OsBa$_{2}$LiO$_{6}$ in Fm$\bar{3}$m, cubic was studied in r²SCAN, where its ρ equals 7.10 g cm⁻³, its ΔE vs. competing phases equals -71 meV per atom, its cohesive energy equals 5.34 eV/atom and its density of states at the Fermi energy equals 0.37 per eV per atom.
Within r²SCAN, La12Ni6Sb in Im-3 is found to have a ρ of 6.61 g cm⁻³, a ΔE vs. competing phases of 12 meV per atom, a cohesive energy of 4.44 eV/atom and a density of states at the Fermi energy of 1.18 per eV per atom.
Within r²SCAN+rVV10, SbTe$_{2}$Se$_{6}$ in P$\bar{3}$1m, trigonal is found to have a ρ of 5.80 g cm⁻³, a ΔE vs. competing phases of 32 meV per atom, a cohesive energy of 2.73 eV/atom and a density of states at the Fermi energy of 0.37 per eV per atom.
Mg$_{7}$CuO$_{8}$ in P4/mmm, tetragonal was studied in r²SCAN+U, where its ρ equals 4.03 g cm⁻³ and its ΔE vs. competing phases equals 25 meV per atom.